First-principles data

Calculations on HfPt2Se5Te in P3m1 ((0001) plane strained biaxially by -1.6%) with r2SCAN+D3(BJ) yield a total energy per atom referenced to zero strain of 5.657 meV/atom and a mean in-plane normal stress in the tension-positive convention of -2.454 GPa.
Calculations on rutile stannic oxide in P42/mnm ((110) plane strained biaxially by -2%) with mBEEF yield a total energy per atom referenced to zero strain of 21.04 meV/atom and a mean in-plane normal stress in the tension-positive convention of -12.91 GPa.
Calculations on ZrFeRhGa in F-43m (+1.5% biaxial strain in the (001) plane) with HSEsol yield a total energy per atom referenced to zero strain of 7.391 meV/atom and a mean in-plane normal stress in the tension-positive convention of 5.506 GPa.
With r2SCAN, we obtain for beta-zirconium molybdate (uniaxial strain ∥ [100]: +2%, transverse dimensions constant) a total energy per atom referenced to zero strain of 3.051 meV/atom and a stress along the uniaxial loading direction (positive for tension) of 3.676 GPa.
Calculations on Hg3ZnTe4 in Pm (-3.6% uniaxial deformation along [100]) with GAM yield a total energy per atom referenced to zero strain of 7.947 meV/atom and a stress along the uniaxial loading direction (positive for tension) of -1.817 GPa.
Calculations on MgZn4SeTe4 in Imm2 (+1.2% uniaxial deformation along [001]) with r2SCAN yield a total energy per atom referenced to zero strain of 0.526 meV/atom and a stress along the uniaxial loading direction (positive for tension) of 0.501 GPa.
With MACE-MPA-0+D3(BJ) (machine-learned potential), we obtain for MgCd3O4 in P-43m (+1.5% uniaxial deformation along [110]) a total energy per atom referenced to zero strain of 0.631 meV/atom and a stress along the uniaxial loading direction (positive for tension) of 0.872 GPa.
With r2SCAN, we obtain for SrAg6F8 in R-3 (+1.5% uniaxial strain along [1-100]) a total energy per atom referenced to zero strain of 0.052 meV/atom and a stress along the uniaxial loading direction (positive for tension) of 0.058 GPa.
With PBEsol, we obtain for MgTe in F-43m (+2.4% uniaxial strain along [110], other dimensions held) a total energy per atom referenced to zero strain of 2.840 meV/atom and a stress along the uniaxial loading direction (positive for tension) of 1.279 GPa.
With PBEsol, we obtain for zincblende SiGe ((111) plane strained biaxially by +3.6%) a total energy per atom referenced to zero strain of 30.76 meV/atom and a mean in-plane normal stress in the tension-positive convention of 5.981 GPa.
With r2SCAN, we obtain for Ca2PF in Pmmn (+2% biaxial strain in the (001) plane) a total energy per atom referenced to zero strain of 5.661 meV/atom and a mean in-plane normal stress in the tension-positive convention of 2.065 GPa.
Calculations on CaBi2SnO6 in R3 (-0.5% uniaxial deformation along [11-20]) with MACE-MPA-0 (machine-learned potential) yield a total energy per atom referenced to zero strain of 0.050 meV/atom and a stress along the uniaxial loading direction (positive for tension) of -0.209 GPa.
With AM05+U, we obtain for O3-type sodium cobalt oxide ((0001) plane strained biaxially by -1%) a total energy per atom referenced to zero strain of 2.398 meV/atom and a mean in-plane normal stress in the tension-positive convention of -3.870 GPa.
With optPBE-vdW, we obtain for KCdSbCl6 in P312 (-3% biaxial strain in the (0001) plane) a total energy per atom referenced to zero strain of 6.595 meV/atom and a mean in-plane normal stress in the tension-positive convention of -1.040 GPa.
With PET-MAD-S 1.6 (machine-learned potential), we obtain for B2 PdAl ((001) plane strained biaxially by +2.4%) a total energy per atom referenced to zero strain of 5.698 meV/atom and a mean in-plane normal stress in the tension-positive convention of 2.741 GPa.
With PBEsol, we obtain for Si3GeSn2 in I-4m2 ((001) plane strained biaxially by +1%) a total energy per atom referenced to zero strain of 1.636 meV/atom and a mean in-plane normal stress in the tension-positive convention of 1.091 GPa.
Calculations on MgLaCu2 in Fm-3m ((111) biaxial strain, ε_∥ = +3.6%, ε_⊥ = 0) with PBEsol (remark: doubtful) yield a total energy per atom referenced to zero strain of 18.58 meV/atom.
Calculations on RbLiWO4 in I-4 (uniaxial strain ∥ [001]: -3.6%, transverse dimensions constant) with PBEsol yield a total energy per atom referenced to zero strain of 2.003 meV/atom and a stress along the uniaxial loading direction (positive for tension) of -1.037 GPa.
With PET-OMat-S+D3(BJ) (machine-learned potential), we obtain for MgTa2O6 (magnesium tantalate) in P42/mnm ((001) biaxial strain, ε_∥ = +3%, ε_⊥ = 0) a total energy per atom referenced to zero strain of 24.28 meV/atom and a mean in-plane normal stress in the tension-positive convention of 10.44 GPa.
Calculations on HfZrTi2Ni4Ge4 in Pm (under +1.12% shear between [010] and [001]) with r2SCAN yield a total energy per atom referenced to zero strain of 0.565 meV/atom and a τ of 1.030 GPa.
Calculations on triclinic CaGe2O5 ((100) biaxial strain, ε_∥ = +2%, ε_⊥ = 0) with rigid-ion Morse (force field) (remark: doubtful) yield a total energy per atom referenced to zero strain of 10.11 meV/atom and a mean in-plane normal stress in the tension-positive convention of 6.580 GPa.
Calculations on CsRb2At3 in P-3m1 ((0001) plane strained biaxially by -0.5%) with r2SCAN yield a total energy per atom referenced to zero strain of 0.097 meV/atom and a mean in-plane normal stress in the tension-positive convention of -0.054 GPa.
Calculations on Ti2CuAl3 in R-3m ((11-20) biaxial strain, ε_∥ = +2.25%, ε_⊥ = 0) with MACE-MPA-0 (machine-learned potential) yield a total energy per atom referenced to zero strain of 13.45 meV/atom and a mean in-plane normal stress in the tension-positive convention of 5.853 GPa.
With HSE06+D3(BJ), we obtain for WMo2S5Te in P3m1 ((0001) biaxial strain, ε_∥ = +1%, ε_⊥ = 0) a total energy per atom referenced to zero strain of 3.168 meV/atom and a mean in-plane normal stress in the tension-positive convention of 3.028 GPa.
With PBEsol, we obtain for Cu2CdSiSe4 in Pmn21 (+1% uniaxial deformation along [100]) a total energy per atom referenced to zero strain of 0.472 meV/atom and a stress along the uniaxial loading direction (positive for tension) of 0.695 GPa.
Calculations on Zn2SnGeN4 in I-4 (+0.5% uniaxial deformation along [001]) with r2SCAN yield a total energy per atom referenced to zero strain of 0.131 meV/atom and a stress along the uniaxial loading direction (positive for tension) of 0.681 GPa.
Calculations on FeNi4 in Immm ((100) plane strained biaxially by -1.5%) with PET-OMat-S (machine-learned potential) yield a total energy per atom referenced to zero strain of 5.951 meV/atom and a mean in-plane normal stress in the tension-positive convention of -5.830 GPa.
With r2SCAN+rVV10, we obtain for Sc2PbTiO6 in R3 ((0001) plane strained biaxially by +3.6%) a total energy per atom referenced to zero strain of 31.79 meV/atom and a mean in-plane normal stress in the tension-positive convention of 11.22 GPa.
With EAM (force field), we obtain for hcp Ru in P63/mmc (-3% uniaxial strain along [11-20]) a total energy per atom referenced to zero strain of 16.98 meV/atom and a stress along the uniaxial loading direction (positive for tension) of -12.34 GPa.
Calculations on InAl5As3P3 in P3m1 ((0001) plane strained biaxially by -2%) with r2SCAN yield a total energy per atom referenced to zero strain of 10.18 meV/atom and a mean in-plane normal stress in the tension-positive convention of -3.720 GPa.
Calculations on Sc3AlN4 in R-3m ((0001) plane strained biaxially by +2%) with PBEsol yield a total energy per atom referenced to zero strain of 12.74 meV/atom and a mean in-plane normal stress in the tension-positive convention of 9.742 GPa.
Calculations on MoPt2 in Immm (uniaxial strain ∥ [010]: -3%, transverse dimensions constant) with PET-OMAD-S (machine-learned potential) yield a total energy per atom referenced to zero strain of 18.62 meV/atom and a stress along the uniaxial loading direction (positive for tension) of -13.79 GPa.